Crystal	Symmetry	System	Functional	Remark	Result
an isolated pair of neutral Br and Sb atoms	-	lowest electronic state found, classical scattering by the repulsive part of the potential, by centre-of-mass energy	scalar-relativistic PBE0	not checked against measurements	momentum-transfer cross section (at 100 eV) 5.11 Å²; momentum-transfer cross section (at 300 eV) 3.18 Å²; momentum-transfer cross section (at 1000 eV) 1.77 Å²; momentum-transfer cross section (at 3000 eV) 0.923 Å²
amorphous Al2O3 with 7.2 OH per nm²	-	reaction [C6H6N]* + Mo(PhEt)2 → [C6H6N]Mo(PhEt)* + PhEt (Mo(PhEt)2 = bis(ethylbenzene)molybdenum) at a full inhibitor layer of aniline (bound by aniline + OH* → C6H6N* + H2O; 4.5 per nm²), 1.11 nm² cell, gas at 10 Pa	transition-state theory on r2SCAN+rVV10	not checked against measurements; crowded by its periodic images; from a constrained structure, not a true saddle; one patch of a glass that a learned potential made; the slab has a lower form; with estimated vibrations	log10 of the net rate per site in s⁻¹, ignoring competing reactions (150 °C) -45.5; log10 of the net rate per site in s⁻¹, ignoring competing reactions (250 °C) -37.2; log10 of the net rate per site in s⁻¹, ignoring competing reactions (350 °C) -31.6
amorphous HfO2 surface with an OH density of 6.7 nm⁻²	-	reaction Zr(NMe2)4 → ZrC8H24N4(H)* (in which the surface's O-H bond parts, with what it took from the surface in brackets; Zr(NMe2)4 = tetrakis(dimethylamido)zirconium), 1.19 nm² periodic slab, gas held at 10 Pa	transition-state theory on r2SCAN+rVV10	this method missed its lab check on sticking probabilities; from a constrained structure, not a true saddle; one patch of a glass that a learned potential made; with estimated vibrations	log10 of the reverse rate constant in s⁻¹ (250 °C) 7.0; log10 of the forward rate per site in s⁻¹, ignoring the reverse reaction (250 °C) 4.1
N_O in amorphous In-Zn oxide (In:Zn = 1:3)	-	O site with original O–Zn bond lengths of 1.96, 1.96, 2.00 and 2.05 Å, EF at the CBM, referenced to ½N2 and ½O2	r2SCAN	a learned potential made the glass; not checked against measurements, and a related check on crystals missed; one site in one model	formation energy (charge -1) 4.05 eV
V_Ga–H complex near the a-SiO2/a-InGaZnO4 interface	-	2.6 Å into the a-InGaZnO4 from interface 1	r2SCAN	one site in one model; the defect moves or rebonds away from this site; includes a wider rearrangement of the stack; an unsure charge correction; not checked against measurements	binding energy (positive if bound) relative to a free H atom (charge +3 before and after) 5.27 eV
c-Si	-	Mg on a lattice site, energetically preferred configuration in each charge state	HSE06	-	lowest principal value of the elastic dipole (positive if it expands the crystal) (charge -1, Fermi level at the valence band top) 2.2 eV; middle principal value of the elastic dipole (positive if it expands the crystal) (charge -1, Fermi level at the valence band top) 9.1 eV; highest principal value of the elastic dipole (positive if it expands the crystal) (charge -1, Fermi level at the valence band top) 9.1 eV
H3O⁺-assisted hydrolysis of SiF3–CH3 (a cluster mimicking low-k organosilica) at the Si–C bond in water	-	no further explicit waters, etchant at 1 mol/L, direct path with no adduct	PBE0-D3(BJ)/SMD//B3LYP-D4	this method missed its lab check; the change with temperature is unreliable; with so few waters the separated reactants lie too high, so the etchant seems too reactive	log10 of the Eyring rate per bond in s⁻¹ (80 °C, 1 mol/L of etchant) -15.3; log10 of the Eyring rate per bond in s⁻¹ (160 °C, 1 mol/L of etchant) -11.1
TiRu	Pm-3m	Al diffusing by the vacancy mechanism, replacing titanium, with a titanium-site vacancy as its partner	PBEsol on r2SCAN geometries	not checked against measurements; an upper bound; activation energies built on it missed their lab check	migration barrier (in all three dimensions) 2.71 eV; top of the highest hop in which the guest moves (above the lowest guest-vacancy pair) 2.34 eV
a free-standing (001) film of 10 cation layers cut from rutile (P42/mnm) TiO2	-	at -2% biaxial strain, bare	one-shot HSE06 on r2SCAN+rVV10 orbitals and geometries	this method missed its lab check; the k-mesh can miss a band edge	ionisation energy (from the bulk band edge, face with the higher vacuum level) 6.76 eV; ionisation energy (from the bulk band edge, face with the lower vacuum level) 6.75 eV
ZnGaInO4	P2/m	Pt dopant on a Ga site, Ga and Zn ordered in rows, charge +2, spin 1/2, about C1 symmetry, nucleus: Pt with 5 O at 1.85 to 2.03 Å, part of the defect and with the most spin	PBEsol on HSE06 geometries	transition-metal guests' couplings missed their lab check; much of the isotropic part may be the PAW potential's error; the orbital term is left out, and may be large	isotropic ¹⁹⁵Pt hyperfine coupling a -621 MHz
CH3CHCHCH2/Ru(0001)	-	-	rev-vdW-DF2	-	shortest bond from adsorbate C to surface Ru 2.15 Å; longest C-C bond length within the adsorbate 1.51 Å
SiC	P6_3mc	extrinsic stacking fault (ESF) on (0001)	r2SCAN	-	expansion normal to the fault -0.024 Å; step in an electron's potential energy across the fault (going towards the cation face) -0.382 eV
In4Rb	I4/mmm	crystal structure from r2SCAN	r2SCAN+SOC	-	ballistic conductance per area (across the (001) plane) 0.175 ×10¹⁵ S/m²; ballistic conductance per area (across the (100) plane) 0.394 ×10¹⁵ S/m²; ballistic conductance per area (across the (110) plane) 0.367 ×10¹⁵ S/m²; ballistic conductance per area (across the (101) plane) 0.374 ×10¹⁵ S/m²; ballistic conductance per area (across the (111) plane) 0.357 ×10¹⁵ S/m²
gaseous AlHCl	-	name: chlorohydridoaluminium	r2SCAN-D4//ωB97X-D3(BJ)	not checked against measurements	vertical ionization energy 8.42 eV; vertical electron affinity 0.97 eV; adiabatic electron affinity 1.39 eV; anion vertical detachment energy 1.73 eV
threefold-coordinated As with a dangling bond (bonded to three Ga) near the HfO2/GaAs(110) interface	-	1.2 Å into the GaAs from interface 2, the lower (110) face of GaAs against HfO2, total charge 0, reaction: As• + H2 → As-H + H	r2SCAN	one path at one site in one model; the released atom ends up bonded, not free; not checked against measurements	energy of the initial state relative to the neutral dangling bond alone and H2 in the gas 0.39 eV; energy of the transition state relative to the neutral dangling bond alone and H2 in the gas 1.13 eV; energy of the final state relative to the neutral dangling bond alone and H2 in the gas 0.35 eV; reaction energy from separated reactants to separated products 1.67 eV
Au	Fm-3m	free-standing 0.48 nm diameter [110] nanowire, 3 atoms per repeat, 300 K, current along the wire	PBEsol + non-self-consistent spin-orbit coupling on rescaled r2SCAN geometries	not checked against measurements	ballistic conductance (Fermi level shifted by -0.2 eV) 2.93 G₀; ballistic conductance (Fermi level shifted by -0.1 eV) 3.00 G₀; ballistic conductance (Fermi level shifted by +0.1 eV) 3.00 G₀; ballistic conductance (Fermi level shifted by +0.2 eV) 3.02 G₀
amorphous SnO2	-	reaction Sn-O + HF → Sn-F + H-O of one molecule with one Sn-O bond, at one 2.25 Å bond picked as typical, with the attacked Sn bonded to 6 O, and the leaving O to 3 Sn at angles of 106° and 118° to the bond	PBE0-D3(BJ) on r2SCAN+rVV10 geometries	a learned potential made the glass; the molecule splits at another bond first	theoretical gap of the cell at Γ (in the product) 3.11 eV
pseudomorphic Pb/W(100)	-	-	RPBE	the same calculation in r2SCAN+rVV10 missed its lab check on wetting; a layer relaxed to another structure in this method	energy per atom to add monolayer 3 from the unstrained bulk metal 0.17 eV; energy per atom to bury the first monolayer under the substrate's top layer 4.37 eV
alpha-quartz SiO2	P3_221	interstitial N atom, C1 geometry, q = +1	HSE06 at r2SCAN's lattice	-	bond length N-O (at the defect) 1.193 Å
W	Im-3m	sheared along [1-10] on (110), cell otherwise free to relax	PBEsol	-	true shear stress (at 1.4% shear strain) 2.39 GPa; true shear stress (at 3.5% shear strain) 5.88 GPa; true shear stress (at 7% shear strain) 11.3 GPa; true shear stress (at 10.5% shear strain) 16.0 GPa; true shear stress (at 14% shear strain) 19.0 GPa; true shear stress (at 16.5% shear strain) 19.6 GPa
gas-phase reaction Ti(NMe2)3(OH) → Ti(NMe2)2(OH) + NMe2	-	-	r2SCAN-D4//PBE0-D3(BJ)	not checked against measurements	bond dissociation enthalpy at 298 K 317.6 kJ/mol
AlHF2* → AlHF* + F* on Mo(110)	-	-	harmonic transition-state theory on rev-vdW-DF2	this method missed its lab check on barriers	log10 of the backward rate constant in s⁻¹ (300 °C, per site at unit coverages) 12.2; log10 of the reaction probability per collision from the gas (300 °C) 0.0
In2O3 (Ia-3) with Si on 6.25% of the In sites (1.9×10²¹ cm⁻³)	-	periodic array of neutral dopants, site beside 6 O, at the undoped r2SCAN lattice, site symmetry -3, no spin-orbit coupling	LAK on r2SCAN geometries	the same calculation in HSE06 missed its lab check; another form is close in energy, and other methods may prefer it	rise of the absorption edge (undoped host with as many electrons in rigid bands) 1.680 eV; optical effective mass (undoped host with as many electrons in rigid bands) 0.463 m_e; unscreened plasma energy (undoped host with as many electrons in rigid bands) 2.39 eV
TiO2 in the rutile structure with Al on 2 of the Ti sites and 1 O site left vacant in 16 formula units	-	lowest arrangement found, (110) film strained 50% of the way to the lattice of IrO2, space group Cm	r2SCAN+rVV10	not checked against measurements; the rutile cell can't hold a distortion that may lower it; for one orientation of the dopants	share of O in the valence band edge 0.99; share of Ti in the conduction band edge 0.94; share of O in the conduction band edge 0.05
amorphous Si3N4 with 4.3 NH2 and 4.3 NH per nm²	-	reaction N-H* + MoCl5 → N-MoCl4* + HCl at a full inhibitor layer of benzotriazole (bound by benzotriazole + NH2* → C6H4N3* + NH3; 3.4 per nm²), 1.16 nm² cell, gas at 10 Pa	transition-state theory on HSE06-D3(BJ)//r2SCAN+rVV10	not checked against measurements; a higher saddle may lie on the way; an unconfirmed saddle; its edge-sharing tetrahedra may be unusually reactive; one patch of a glass that a learned potential made; the slab has a lower form; with estimated vibrations	log10 of the rate constant of the reaction from the adsorbed state in s⁻¹ (400 °C) -8.9
InP	F-43m	relaxed shear on the (111) plane in the [11-2] direction at a fixed hydrostatic pressure of −2 GPa, stress and strain measured from equilibrium at that pressure	r2SCAN	-	strain normal to the plane (at 1.4% shear strain) 0.0 %; strain normal to the plane (at 3.5% shear strain) 0.0 %; strain normal to the plane (at 7% shear strain) 0.0 %; strain normal to the plane (at 10.5% shear strain) 0.0 %; strain normal to the plane (at 14% shear strain) 0.0 %; strain normal to the plane (at 17.5% shear strain) -0.1 %
zinc-blende GaAs	-	interstitial Mn atom	DD-RSH-CAM	a lower state may be missing; spin-orbit coupling matters here, and is left out; less sure for a partly filled d or f shell; this method missed its lab check	transition level above valence band (+2/+1) 1.57 eV; transition level below conduction band (+2/+1) 0.01 eV
the gas-phase dissociative electron attachment e⁻ + ReOBr → ReO⁻ + Br	-	-	B2GP-PLYP-D3(BJ)//ωB97X-D3(BJ)	not checked against measurements	thermochemical threshold energy at 0 K 2.75 eV
one Sb atom on a free-standing 1H-TaS2 sheet with an isolated Ta vacancy	-	most stable binding configuration	rev-vdW-DF2	-	distance from the sheet's mid-plane 0.00 Å; Bader charge of Sb 1.23 e; Hirshfeld moment of Sb 0.00 μB; net spin moment 0 μB; shortest Sb-S distance 2.61 Å; shortest Sb-Ta distance 3.44 Å
polar Pca2₁ phase of Hf0.5Zr0.5O2 with 18.8 cat.% Tm and compensating vacancies on 4.69% of O sites	-	stress-free, Hf13Zr13Tm6O61 SQS supercell, one configuration	HSE06	not checked against measurements; the polar phase is strongly distorted	lattice constant a 5.252 Å; lattice constant b 5.096 Å; lattice constant c 5.138 Å
amorphous mixed oxide of indium, gallium and zinc in the atomic proportions 5:1:3	-	O atom (neighbours Zn at 1.88 Å (which has 4 O), Zn at 1.91 Å (4 O), In at 2.07 Å (5 O); 3.73 Å from the defect) at an O vacancy (charge 0; the missing O was bonded to 3 In; nearest metals In at 2.0 Å, Zn at 2.2 Å, In at 2.4 Å, In at 2.5 Å and In at 2.9 Å)	HSE06 ΔSCF on r2SCAN geometries	not checked against measurements; a learned potential made the glass; the structure isn't a minimum in HSE06; it may ionize in a larger cell	core-level O 1s binding-energy shift (relative to its element's mean in the defect-free film) -1.10 eV
SiH3(NMe2) adsorbed on fluorinated monoclinic ZrO2(-111), with 18.0 F per nm²	-	0.75 intact molecules per nm²	RPBE-D3//r2SCAN+rVV10	not checked against measurements; the surface is metastable, as it has a lower form; a bond of the surface opens	adsorption energy (negative if bound) -0.53 eV